Computed values

[PBE0@PBE] orthorhombic HfSiO4 (No. 65): computed E_g (direct) = 4.436 eV
[PBE+SOC] rhombohedral ordered AlTe0.5Se0.5 (No. 160), 2D form, 2-layer-thick film: computed E_g (direct) = 1.484 eV
[rVV10] GeBiInTe4 (R3m), sheet, 2 layers: computed E_g (direct) = 0.442 eV
[rSCAN] CsCl-type CsI: computed E_g (direct) = 4.586 eV [expt.: band gap 6.2 eV]